Formula & Symmetry & Case & Theory & Remark & Result & lab value \\
\hline
LaAgSeTe & R-3m & (11-20) surface, 9.5 Å film & HISS & - & calculated Eg^dir 2.619 eV & - \\
ZrTiSe2Te2 & P2/m & atomically thin sheet, 1L & PBEsol+DMFT & - & calculated energy gap 0.00 eV & - \\
Ti2Ni2GeSi & Pmc2_1 & - & BEEF-vdW & doubtful: it includes the strain energy of another functional's geometry & E_f -0.72 eV/atom & - \\
intermetallic ZrWAg & P4/nmm & - & r²SCAN & - & unit cell dimension a 3.166 Å; lattice parameter c 11.21 Å; calculated density 11.32 g/cm^3; avg. NN distance rNN 2.820 Å; mean separation ⟨d⟩ between zirconium and its 14 closest neighbors 3.134 Å & - \\
silver tin selenide Ag4Sn2Se5 & R-3m & (10-11) facet, film thickness 7.2 Å & SCAN+rVV10 & doubtful: it includes the strain energy of another functional's geometry & surface energy σ 0.21 J m-2 & - \\
ordered Sn0.25Ge0.75O2 & P2/m & neutral vacancy on the O sublattice (VO) (site 3 of 4), relative to the pure elements, supercell of 48 atoms & r2SCAN+D3(BJ) & - & ΔEf 5.32 eV & - \\
intermetallic Pd4Cu5(110) surface & I4/mmm & film thickness 22.6 Å & PBEsol & - & WF 4.92 eV & - \\
copper tin sulfide Cu2SnS3 & Imm2 & (010) facet, film thickness 17.1 Å & HSEsol & - & calculated Eg^dir 0.674 eV & - \\
yttrium rhodium nickel silicide YRh2NiSi2 & Imma & Pt replacing Ni (PtNi), 1/6 substitution & HSE06 & - & substitution energy -0.65 eV & - \\
intermetallic TaRu2In(110) surface & P4/mmm & film thickness 6.7 Å & r²SCAN & - & surface energy σ 2.19 J m-2 & - \\
barium indium antimonide BaIn2Sb & P4mm & - & HSE06 & - & density of states within about 0.4 eV of the Fermi energy 0.234 states/eV per atom & - \\
isoferroplatinum (FePt3) & - & As replacing Pt (AsPt), 1/24 substitution & r²SCAN & not the ground state & density of states within about 0.4 eV of the Fermi energy 0.785 states/eV per atom; degree of spin polarisation around EF -45.53 %; cell spin magnetic moment 37.56 Bohr magnetons; maximum local spin moment 3.605 Bohr magnetons & - \\
intermetallic Ti3W2Zn & - & (110)-oriented film, t ≈ 9 Å, outermost Ti atoms replaced with V & BLYP & doubtful & maximum local spin moment 0.451 Bohr magnetons & - \\
vanadium telluride VTe4 & P4/mcc & - & PBEsol & - & unit cell dimension a 6.373 Å; lattice parameter c 6.670 Å; calculated density 6.882 g/cm^3; avg. NN distance rNN 2.776 Å; minimum interatomic distance 2.776 Å & - \\
lithium beryllium nitride LiBeN & P2_1/c & (001) facet, film thickness 9.4 Å & PBEsol+D3(BJ) & - & valence band maximum below the vacuum level 5.11 eV & - \\
intermetallic V2Fe2PtNi3 & I4mm & - & HSE06 & doubtful: the run may have ended in a false, metastable or unconverged electronic or spin state & magnetic moment per atom 0.86 μ_B/atom & - \\
Mg3Zn5S5Se3 & P3m1 & As substituting for Se (site 3 of 3), 1 in 12 & HSE06 & - & calculated widest gap in the density of states around EF 2.121 eV; calculated ε(lowest unoccupied) − ε(highest occupied) 0.000 eV & - \\
intermetallic Ti5Co6Cu(001) surface & Immm & film thickness 18.1 Å & EAM (force field) & - & surface energy σ 1.77 J m-2 & - \\
zinc-blende HgSe & - & Li replacing Hg (LiHg), dopant: Li, 25% & PBEsol & - & calculated widest gap in the density of states around EF 0.267 eV; calculated ε(lowest unoccupied) − ε(highest occupied) 0.000 eV & undoped HgSe (F-43m): band gap = 0.0 eV (zero-gap material) \\
strontium aluminum tin oxide Sr3Al2SnO9 & P-3m1 & neutral vacancy on the Sr sublattice (VSr) (site 2 of 2), supercell of 45 atoms & r²SCAN & - & density of states within about 0.4 eV of the Fermi energy 0.688 states/eV per atom & - \\
zirconium titanium niobium nitride ZrTi2Nb2N5 & I4mm & (110) facet, film thickness 6.5 Å & r2SCAN+D3(BJ) & - & WF 2.75 eV & - \\
Ge2SeTe & R3m & neutral Te vacancy, 28-atom cell & r2SCAN+rVV10 & - & avg. 1NN radial relaxation around the defect (+ outward, − inward) -0.132 Å; greatest distance moved by any host atom 0.316 Å & - \\
intermetallic WCoPt2(100) surface & I4/mmm & film thickness 3.8 Å & BEEF-vdW & - & magnetic moment per atom 0.46 μ_B/atom & - \\
intermetallic Co3Cu2Al2 & R3m & Ir replacing Co (IrCo) (site 1 of 3), dopant: Ir, 8.33% & r²SCAN & - & unit cell dimension a 2.630 Å; lattice parameter c 43.33 Å; doped-site bond distance d_avg, averaged over the 12 nearest neighbours 2.590 Å; relative change in mean atomic volume 1.285 % & - \\
ordered Sc0.75Ga0.25N & Cmmm & - & LAK & - & calculated widest gap in the density of states around EF 1.143 eV; calculated ε(lowest unoccupied) − ε(highest occupied) 1.143 eV & - \\
Mo4Cr9 & R-3m & - & HSE06 & - & calculated energy gap 0.00 eV & - \\
MgBiS2Br(100) surface & C2/m & film thickness 18.9 Å & rMS-RPBEl & doubtful: it includes the strain energy of another functional's geometry & surface energy σ 0.24 J m-2 & - \\
intermetallic Pt4Au5 & I4/mmm & - & PBEsol & - & density of states within about 0.4 eV of the Fermi energy 0.795 states/eV per atom & - \\
tantalum manganese sulfide TaMn2S6 & C2/m & atomically thin sheet, 2 ML & LDA & - & density of states within about 0.2 eV of the Fermi energy 0.448 states/eV per atom; degree of spin polarisation around EF -77.24 %; maximum local spin moment 2.490 Bohr magnetons & - \\
CaRhP & P213 & S substituting for P, 1 in 8 & optB88-vdW & - & density of states within about 0.4 eV of the Fermi energy 0.329 states/eV per atom & - \\
YTaN2O & Pmc21 & (110) surface, 9.4 Å film & r2SCAN+D3(BJ) & - & surface energy σ 1.75 J m-2 & - \\
TiVC & I-4m2 & - & PBEsol & - & incompressibility 190 GPa & - \\